Calculated properties

[DFT-LDA] Ti3CN2 (P-3m1, no. 164), neutral boron at an interstitial site (B_i), 24-atom cell, μi = μi(pure element) (remark: doubtful: it includes the strain energy of another functional's geometry): E_f = 2.55 eV
[PET-MAD-S 1.6 (machine-learned potential)] SnGe7 (P3m1), neutral Ge vacancy (site 5 of 7), 32-atom cell, Sn-rich: E_f = 2.59 eV
[DFT (r2SCAN)] HfTa2NbC4 (P2/m, no. 10), neutral carbon-site vacancy (V_C) (next to 1 Hf, 2 Nb and 3 Ta), 32-atom cell, μi = μi(pure element) (remark: doubtful: it includes the strain energy of another functional's geometry): E_f = 0.59 eV
[r2SCAN+rVV10] PtPdSi (I-4m2, no. 119), neutral platinum-site vacancy (V_Pt), 24-atom cell, μi = μi(pure element) (remark: doubtful: it includes the strain energy of another functional's geometry): E_f = 2.30 eV
[DFT-LDA] HfZr2SiO8 (I-4, no. 82), neutral zirconium-site vacancy (V_Zr) (4-fold site), 24-atom cell, μi = μi(pure element) (remark: doubtful: it includes the strain energy of another functional's geometry): E_f = 17.26 eV
[PET-OMat-S+D3(BJ) (machine-learned potential)] ordered AlP0.5As0.5 (R3m, no. 160), neutral phosphorus-site vacancy (V_P), 28-atom cell, μi = μi(pure element): E_f = 4.02 eV
[DFT (PBEsol)] ordered Ba0.5Sr0.5Rh2Ge2 (C2/m, no. 12), neutral germanium-site vacancy (V_Ge) (site 1 of 2), 30-atom cell, μi = μi(pure element): E_f = 2.95 eV
[DFT-LDA] ordered Ge0.5Si0.5SSe (C2, no. 5), neutral germanium antisite on the silicon site (Ge_Si), 30-atom cell, μi = μi(pure element): E_f = 0.81 eV
[DFT-LDA] La5Sn3 (P63/mcm), neutral Sn vacancy, 32-atom cell, La-rich (remark: doubtful: it includes the strain energy of another functional's geometry): E_f = 1.35 eV
[SevenNet-l3i5 (machine-learned potential)] rutile-type ZnF2, neutral fluorine self-interstitial (F_i), 24-atom cell, F-rich growth conditions: E_f = 1.23 eV
[MACE-MPA-0 (machine-learned potential)] ordered Sc0.25In0.25Al0.5N (P3m1, no. 156), neutral aluminum-site vacancy (V_Al) (site 2 of 2), 32-atom cell, μi = μi(pure element): E_f = 7.84 eV
[DFT (PBE)] ordered MgSn0.5Si0.5N2 (I-4, no. 82), neutral silicon-site vacancy (V_Si), 32-atom cell, μi = μi(pure element): E_f = 11.39 eV
[DFT-LDA] GeSi4C (P3m1, no. 156), neutral carbon-site vacancy (V_C), 24-atom cell, μi = μi(pure element) (remark: doubtful: it includes the strain energy of another functional's geometry): E_f = -1.08 eV
[DFT-LDA] CaCd2As2 (P-3m1, no. 164), neutral cadmium antisite on the arsenic site (Cd_As), 30-atom cell, μi = μi(pure element) (remark: doubtful: it includes the strain energy of another functional's geometry): E_f = 2.47 eV
[SevenNet-l3i5+D3(BJ) (machine-learned potential)] NaH (I4/mmm, no. 139), neutral sodium-site vacancy (V_Na), biaxially strained by +1% in the (001) plane, supercell of 32 atoms, hydrogen-rich: E_f = 1.54 eV
[DFT-LDA] Sn6S3SeTe2 (P-1, no. 2), neutral selenium antisite on the sulfur site (Se_S) (site 2 of 2), 24-atom cell, μi = μi(pure element): E_f = 0.24 eV